An O atom (bonded to 3 Ga; 2.76 Å from the defect) at an O vacancy holding two H (charge +2; as one H on metal and a hydroxyl; the missing O was bonded to 1 In, 2 Ga and 1 Zn; nearest metals Ga at 1.8 Å, Ga at 2.3 Å, In at 2.4 Å, Zn at 2.8 Å and Ga at 3.4 Å) in amorphous indium gallium zinc oxide with an atomic ratio of In:Ga:Zn = 2:3:1 was studied in HSE06 on r2SCAN geometries (remark: such values missed their lab check; a learned potential made the glass), where its ¹⁷O C_Q equals 5.08 MHz.